formula; system; functional; remark; net Q_Bader/A of the bottom NiAl [e/nm²]; σ_Bader(TaN) [e/nm²]; Q_Bader/A of the upper NiAl [e/nm²]
the CsCl-type NiAl(110) / about 5 Å of melt-quenched TaN / CsCl-type NiAl(110) junction; the lowest in energy of 3 small samples, listed from the bottom up, close-packed rows parallel; r2SCAN; "a learned potential made the glass; the film has reacted with the leads"; 0.4; 0.0; -0.4